Task: estimate the DD-PBE0 result for an O vacancy in amorphous In-Ga-Zn oxide (In:Ga:Zn = 1:3:2) (remark: a learned potential made the glass; not checked against measurements).
Answer: standard deviation over sites of the lowest single-hop barrier (charge +2, the vacancy moves) 0.35 eV

Q: What does PBEsol ΔSCF on r²SCAN+rVV10 geometries give for a Cl atom (bonded to Ge of the surface) of reacted HCl (split into Cl (on Ge) and H (on Ge)) on bare Ge(100), with buckled dimers (p(2×2)) (coverage 0.78 per nm²) (remark: not checked against measurements; other products may be lower)?
A: The core-level Cl 2p3/2 binding-energy shift (relative to Cl bonded to H in gaseous HCl) is -4.31 eV.

Task: estimate the DFT-r2SCAN result for an In atom (with a share of the trapped electrons; neighbours O at 2.06, 2.10 and 2.16 Å; nearest metal In at 2.90 Å; 3.69 Å from the defect) at an O vacancy holding one H (charge -1; as H on metal; the missing O was bonded to 4 In; nearest metals In at 1.8 Å, In at 2.0 Å, In at 2.6 Å, In at 2.8 Å and In at 3.4 Å) in amorphous indium gallium zinc oxide with an atomic ratio of In:Ga:Zn = 4:1:1 (remark: a learned potential made the glass; it may ionize in a larger cell; metals trap two of the electrons, and in HSE06 such forms are almost never as stable as charge +1).
Answer: gain of s electrons in the atom's sphere (relative to the same atom without the defect) 0.20

Task: estimate the ωB97X-D3(BJ) result for the oxidative addition reaction Rh(CH2CHCH2)(CO) + H2O → RhH(CH2CHCH2)(OH)(CO) in the gas phase.
Answer: Hirshfeld charge on the Rh in the first reactant 0.19 e, O-H distance (reacting bond in the second reactant) 0.96 Å, O-H Mayer bond order (reacting bond in the second reactant) 1.00 and Hirshfeld charge on the O in the second reactant -0.33 e

Q: What does harmonic transition-state theory on r²SCAN+rVV10//rev-vdW-DF2 give for the reaction Co(acac)* + H* → Co* + Hacac* on Al/Co-terminated CoAl(110) (Hacac: acetylacetone (enol), acac: acetylacetonate) (remark: the same calculation in rev-vdW-DF2 missed its lab check on barriers; the energy of spin polarization is rev-vdW-DF2's; the program warned about an electronic state; may be too high, as its change with spin is borrowed; only an estimate, as no saddle converged; the slab's lower magnetic state isn't used)?
A: The log10 of the forward rate constant in s⁻¹ (200 °C, per site at unit coverages) is -16.2, the log10 of the forward rate constant in s⁻¹ (300 °C, per site at unit coverages) is -10.9, the log10 of the forward rate constant in s⁻¹ (400 °C, per site at unit coverages) is -7.1 and the log10 of the backward rate constant in s⁻¹ (300 °C, per site at unit coverages) is 1.8.

Q: What does LAK on r²SCAN geometries give for an In atom (neighbours O at 2.04, 2.06, 2.13, 2.20 and 2.23 Å; nearest metal Ga at 2.86 Å; 3.81 Å from the defect) at an O vacancy (charge +1; the missing O was bonded to 2 In and 2 Ga; nearest metals Ga at 1.9 Å, In at 2.1 Å, Ga at 2.5 Å, In at 2.6 Å and Ga at 3.4 Å) in amorphous InGaZnO4 of low density (5.53 g/cm³) (remark: a learned potential made the glass; this form is never the stable one in HSE06)?
A: The net s spin on the atom (in its PAW sphere) is 0.001 electrons, the net p spin on the atom (in its PAW sphere) is 0.000 electrons and the net d spin on the atom (in its PAW sphere) is 0.000 electrons.

Task: estimate the PBEsol ΔSCF on r²SCAN geometries result for the C(O)-C(O) complex in m-ZrO2 (charge -2, on the O site with 4 Zr at 2.15 to 2.27 Å and the O site with 3 Zr at 2.05 to 2.16 Å, atom: C with 1 C at 1.52 Å and 4 Zr at 2.13 to 2.29 Å, part of the defect) (remark: such values missed their lab check; less sure, as charge may have moved towards the hole).
Answer: core-level C 1s binding-energy shift (relative to interstitial C at charge +4) -9.68 eV

Task: estimate the PBE0-D3(BJ) on r²SCAN+rVV10 geometries result for one Xe atom in H-free a-SiO_xC_y with 9 at.% C (cell composition Si42C10O64) (remark: not checked against measurements; the glass is a bond-switching model; in some cells the top is approximate, as no saddle converged).
Answer: barrier to permeation (highest point of the easiest path through the glass, relative to the free gas, median over 5 cells) 1.89 eV and barrier to diffusion (highest point of the easiest path through the glass, relative to the lowest site, median over 5 cells) 2.36 eV

Task: estimate the DD-r²SCAN result for the point defect N(O) in β-Ga2O3 (C2/m, #12) (on O bonded to 3 Ga at 1.91 Å on average, magnetization 0 μB per cell at charge +3 and 1 μB per cell at charge +2, not the lowest-energy form at charge +3) (remark: one charge is never the lowest (negative U); a lower electronic state was found; such values missed their lab check).
Answer: emission width at 0 K (electron capture at charge +3) 0.62 eV

Q: What does r²SCAN-D4//ωB97X-D3(BJ) give for the Si(SiH3)Cl2⁺ + Cl + 2e⁻ channel in electron ionization of gaseous Si(SiH3)Cl3 (remark: not checked against measurements)?
A: The thermochemical threshold energy at 0 K is 11.88 eV.

Task: estimate the r²SCAN on r²SCAN+rVV10 geometries result for reacted tricarbonyl(1,3-cyclohexadiene)ruthenium (split into C8H8O2Ru (on W) and CO (on W)) on clean W(110) (coverage 0.88 × 10¹⁴ cm⁻²) (remark: other products may be lower).
Answer: work function with the adsorbate 4.36 eV

Q: What does r²SCAN+rVV10 give for the initially clean α-Al2O3(0001) surface with 10.2 O atoms per nm² each replaced by 2 F (cell area 1.37 nm²) (remark: a rebuilt layer, which a real surface needn't reach; from a provisional projection)?
A: The mean F-Al ICOHP (added F bonded to 2 Al) is -5.20 eV and the mean F-Al bond order ICOBI (added F bonded to 2 Al) is 0.37.

Task: estimate the ωB97M-V on a saddle from the learned potential OrbMol-v2 result for the gas-phase ligand-exchange reaction In(CH3)3 + Zn(C2H5)2 → In(C2H5)(CH3)2 + Zn(C2H5)(CH3) (remark: not checked against measurements; DFT didn't confirm this saddle).
Answer: transition-state electronic energy relative to the separated reactants (singlet path) -21.8 kJ/mol

Q: What does HSE06 + Boltzmann transport with a constant relaxation time give for Ca6Cu2Sn7 (C2/m) (r2SCAN structure, axes b < c < a) (remark: the same calculation in r2SCAN missed its lab check on Hall coefficients for a constant mean free path; so anisotropic that a polycrystal's value can lie far from the mean; numerically unsure, as it hardly conducts in one direction)?
A: The ordinary weak-field Hall coefficient at 295 K (negative if electron-like) (averaged over directions) is 7.89 ×10⁻¹⁰ m³/C.

Task: estimate the RPBE//rev-vdW-DF2 result for the reaction of adsorbed hfac with adsorbed H2O to give adsorbed Hhfac and adsorbed OH on Rh(111) (Hhfac: hexafluoroacetylacetone (enol), hfac: hexafluoroacetylacetonate) (remark: not checked against measurements).
Answer: reaction energy (each species adsorbed separately) 0.25 eV

Q: What does r²SCAN+rVV10 give for imidazole adsorbed on amorphous SiO2 with 4.1 OH per nm² (non-dissociative adsorption, θ = 0.69 nm⁻²) (remark: one small patch, and a learned potential made the glass; the surface is metastable, as it has a lower form)?
A: The net Bader charge on the adsorbate is 0.09 e and the vacuum level shift on adsorption is 0.10 eV.

Q: What does DFT-r2SCAN give for interstitial Si in wurtzite ZnO (P63mc) (in the lowest form on its migration path) (remark: a rival form or path lies close; an unsure charge correction; not checked against measurements)?
A: The relaxation volume (charge +4, Fermi level at the valence band top) is 21.0 Å³ and the relaxation volume (charge +4, Fermi level at the conduction band bottom) is 27.6 Å³.

Q: What does PBE0-D3(BJ) on r²SCAN+rVV10 geometries give for the reaction Si-O + HF → Si-F + H-O of one molecule with one Si-O bond in non-crystalline Zn2SiO4 (at one typical 1.63 Å bond of the attacked SiO4 unit, leaving O shared by 1 Si and 2 Zn, its other bonds at 122° and 129° to this one) (remark: barely checked against measurements; a learned potential made the glass; other bonds change too; probably about 0.2 eV too low, to judge by coupled cluster on molecules; the search is unsure in glasses with a metal; the molecule is no longer intact at the start; a higher saddle may lie on the way)?
A: The activation barrier (from the molecule's lowest state beside the bond) is 0.11 eV.

Q: What does harmonic transition-state theory on r²SCAN+rVV10//rev-vdW-DF2 give for cleavage of oxygen from surface-bound OSiO, with SiO and O both staying adsorbed, on θ-CuAl2(001) terminated by aluminum (remark: the same calculation in rev-vdW-DF2 missed its lab check on barriers)?
A: The log10 of the backward rate constant in s⁻¹ (300 °C, per site at unit coverages) is 3.8.

Q: What does DFT-r2SCAN give for an O atom (bonded to 3 Ga and 1 Zn; 3.72 Å from the defect) at interstitial H (charge -1; as a hydroxyl; nearest metals Zn at 2.6 Å, Zn at 2.6 Å, Zn at 2.6 Å, Zn at 2.7 Å and Zn at 2.7 Å) in gallium zinc oxide (amorphous, 2 Ga per 1 Zn) (remark: not checked against measurements; a learned potential made the glass; metals trap two of the electrons, and in HSE06 such forms are almost never as stable as charge +1; includes a lasting rearrangement of the glass; without the cell's charged background, about 0.2 eV higher per unit of positive charge; with the core hole its sign may differ)?
A: The initial-state O 1s binding-energy shift (relative to its element's mean in the defect-free film) is 0.01 eV and the initial-state O 1s binding-energy shift (relative to the same atom without the defect) is 0.50 eV.

Q: What does r²SCAN + Landauer transport give for Cl segregated to the Σ11 (332)[1-10] symmetric tilt GB in face-centred cubic Cu (solute in place of Cu, solute density per area 0.83 nm⁻²) (remark: this method missed its lab check on pure metals' clean boundaries; may not be converged)?
A: The specific resistance added to the clean boundary's is 0.091 fΩ m², the specific resistance is 0.273 fΩ m², the mean electron reflection probability is 23.5 % and the Landauer conductance per area is 0.8586 ×10¹⁵ S/m².

Task: estimate the rev-vdW-DF2 result for the reaction CH2CO* + O* → CHCO* + OH* on the Ru(10-11) surface (remark: not checked against measurements).
Answer: reaction energy (each species adsorbed separately) 0.36 eV

Q: What does ωB97M-V//ωB97X-D3(BJ) give for the gas-phase dissociative ionization e⁻ + Al(MeCp) → Al⁺ + MeCp + 2 e⁻ (remark: not checked against measurements)?
A: The thermochemical threshold energy at 0 K is 9.66 eV.

Q: What does rev-vdW-DF2 give for TaNCl3 adsorbed on N-terminated ε-TaN(10-11)?
A: The shortest bond from adsorbate Ta to surface N is 2.01 Å, the shortest bond from adsorbate Ta to surface Ta is 2.93 Å, the shortest bond from adsorbate Cl to surface Ta is 2.57 Å, the shortest bond from adsorbate N to surface Ta is 2.11 Å, the longest Ta-Cl bond length within the adsorbate is 2.68 Å and the Ta-N bond length within the adsorbate is 1.85 Å.